Simulation summary

a-InGaZnO4 cooled at a rate of 3 × 10¹² K/s, In atom (bonded to 6 O at 2.06 to 2.24 Å), melt-quench model no. 1, without defects
functional: HSE06 on r2SCAN geometries
remark: such values missed their lab check, which had only other elements; a learned potential made the glass
C_Q(¹¹⁵In): -203 MHz